DFT results

At the HSE06 on r2SCAN geometries level, a Ga atom (bonded to 5 O at 1.82 to 2.12 Å) in amorphous InGaZnO4 (cooled at 270 K/ps) (defect-free, quenched sample 3) (remark: such values missed their lab check; a learned potential made the glass; the sign means little, as η is near 1) shows a C_Q (e²qQ/h) of ⁷¹Ga of 24.6 MHz.

According to LAK on r2SCAN geometries, a Ga atom (bonded to 5 O at 1.83 to 2.11 Å) in Ga₂O₃ (amorphous) (defect-free, quenched sample 2) (remark: such values missed their lab check; a learned potential made the glass) has a C_Q (e²qQ/h) of ⁷¹Ga of 13.4 MHz.